Calculated properties

Formula & Space group & Functional & Remark & Surface energy per unit area [J m⁻²] \\
\hline
(211) bcc calcium surface & - & r2SCAN & - & 0.56 \\
(110) GaInAg₂Te₂Se₂ surface & C2 & r2SCAN+rVV10 & - & 0.39 \\
(011̄) Ta₂Fe₂LaSr₃O₁₂ surface & P1 & r2SCAN & - & 1.12 \\
(112) Sn₃Fe₂CdCu₆S₁₂ surface & I4̄ & r2SCAN & may be polar & 0.49 \\